DFT results

| Formula | Space group | System | Functional | Remark | Result |
|---|---|---|---|---|---|
| Ge3Si4C3 | Cm | neutral Si vacancy (next to 3 Ge and 1 Si), 30-atom cell, from the pure elements | DFT (PBEsol) | - | formation energy 0.5 eV |
| ordered ScAs0.25Sb0.75 | Cmmm | neutral interstitial H atom (H_i), 32 atoms per supercell, pure elements as reference | DFT (PBEsol) | - | formation energy 0.8 eV |
| SnTiS4 | P-3m1 | neutral S vacancy defect (Vac_S) (site 4 of 4), 36 atoms per supercell, pure elements as reference | rVV10 | - | formation energy 1.7 eV |
| NbCaO4 | P-1 | (110)-oriented surface, d_slab = 3.7 Å | DFT (PBEsol) | - | conduction band minimum below the vacuum level 3.2 eV |
| Ni2PdTi2 | P4/mbm | (100)-oriented surface, d_slab = 10.1 Å | r2SCAN meta-GGA | - | D(E) averaged from about 0.2 eV below to about 0.2 eV above EF 0.720 states/eV per atom |
| La4RuIr | Cmmm | (100) surface, 4.7 Å film | r2SCAN meta-GGA | - | specific surface energy 0.8 J/m2 |
| zinc cyanamide | I-42d | (110)-oriented surface, d_slab = 15.5 Å | HISS | - | ionization energy 7.4 eV |
| K2YScTe8 | P422 | - | DFT (PBEsol) | - | ΔEf -0.9 eV atom⁻¹ |
| Mg4Rh2Ag3 | P-3m1 | (10-10) surface, 7.7 Å film | mBEEF | - | work function 4.0 eV |
| TiS2I2 | P-1 | sheet, 2 monolayers | r2SCAN+D3(BJ) | - | cleaving energy 0.2 J/m2 |
| Zn4Mg3O7 | Imm2 | neutral O vacancy defect (Vac_O) (site 3 of 4), 28 atoms per supercell, pure elements as reference | HSE06 hybrid DFT | doubtful: it includes the strain energy of another functional's geometry | formation energy 4.5 eV |
| NbZrHf2S8 | P3m1 | P substitutional on S (P_S) (site 1 of 8), 1 out of 24 | vdW-DF2 | doubtful: it includes the strain energy of another functional's geometry | substitution energy 2.8 eV |
| Co2Y2Mg3 | P2/m | - | r2SCAN+rVV10 | - | volume per atom 21 A^3/atom |
| BiGaPt2Hf2 | I-42d | (110)-oriented surface, d_slab = 8.9 Å | DFT-LDA | doubtful: it includes the strain energy of another functional's geometry | specific surface energy 1.8 J/m2 |
| In3Ag | P-6m2 | (11-20)-oriented surface, d_slab = 9.7 Å | HSE06 hybrid DFT | - | calculated bandgap energy 0.0 eV |
| Sn2TeSeO10 | C2 | - | r2SCAN meta-GGA | - | ΔEf -1.1 eV atom⁻¹ |
| ZnAu2Y3 | P4/mmm | (110)-oriented surface, d_slab = 7.5 Å | PET-OMAD-S (machine-learned potential) | - | specific surface energy 1.0 J/m2 |
| SrGe2 | R-3m | (11-20) surface, 8.2 Å film | r2SCAN meta-GGA | - | specific surface energy 0.7 J/m2 |
| Cu2NiSc3 | Cmmm | - | MACE-MPA-0 (machine-learned potential) | - | modulus of rigidity (Hill average) 43.39 GPa; VRH Young's modulus 112.3 GPa; isotropic Poisson ratio (VRH) 0.294; vL (polycrystal) 5.309 km/s; polycrystalline transverse sound velocity 2.868 km/s; Debye temperature from elastic wave velocities 371.9 K |
| ZnLaPS | R-3m | - | r2SCAN meta-GGA | - | directional harmonic mean hole mass ⟨1/mh*⟩⁻¹ 0.578 m_e |
| Cu6PdRh | P4/mmm | neutral antisite Rh on the Cu sublattice (Rh_Cu) (next to 8 Cu, 2 Pd and 2 Rh), 32 atoms per supercell, pure elements as reference | HSE06 hybrid DFT | doubtful: it includes the strain energy of another functional's geometry | formation energy 0.6 eV |
| ordered PbSn2Zn0.5Hg0.5Se4 | C2/m | - | PET-OMat-S (machine-learned potential) | - | Debye temperature from elastic wave velocities 166.8 K |
| Mg2Pb3S4Se | R-3m | (11-20) surface, 4.0 Å film | HSE06 hybrid DFT | - | avg. NN distance rNN 2.555 angstrom; film thickness t from the outermost nuclear positions 2.041 angstrom; minimum distance between any two atoms 2.461 angstrom |
| Co2AgS4 | I41/amd | B substituting for S, 1 in 16 | PET-OMAD-S (machine-learned potential) | - | substitution energy 2.5 eV |
| CaPtP | Pmc21 | (110) surface, 11.5 Å film | r2SCAN+D3(BJ) | - | specific surface energy 1.7 J/m2 |
| InMgCa | P4/nmm | Sn substitutional on Mg (Sn_Mg), 1 out of 16 | r2SCAN+SOC | - | D(E) averaged from about 0.4 eV below to about 0.4 eV above EF 0.454 states/eV per atom |
| In4Pd2Rh | I4/mmm | neutral antisite Pd on the Rh sublattice (Pd_Rh), calculated in a cell of 28 atoms | r2SCAN meta-GGA | - | mean outward relaxation of the nearest neighbours around the defect 0.024 angstrom; max. displacement of host atoms 0.026 angstrom |
| NiIn6Bi2 | P-62m | (10-10) surface, 6.9 Å film | r2SCAN+rVV10 | - | specific surface energy 0.5 J/m2 |
| ordered Ta0.125Nb0.875As0.25P0.75 | Cm | neutral P vacancy defect (Vac_P) (site 1 of 6), 32 atoms per supercell, pure elements as reference | r2SCAN+SOC | doubtful: it includes the strain energy of another functional's geometry | formation energy 4.4 eV |
| Pd3NiS4 | P42/m | - | HSE06 hybrid DFT | - | calculated maximum gap around the Fermi energy 1.051 eV; calculated electronic gap between occupied and empty levels 1.051 eV |
| Ba5Sb4 | P2_1/c | Pb substitutional on Sb (Pb_Sb) (7-fold site), 1 out of 16 | r2SCAN+rVV10 | doubtful: it includes the strain energy of another functional's geometry | substitution energy 1.9 eV |
| CrKSeTe | R3m | (11-20)-oriented surface, d_slab = 3.9 Å | r2SCAN+rVV10 | - | largest on-site spin moment 3.188 Bohr magnetons |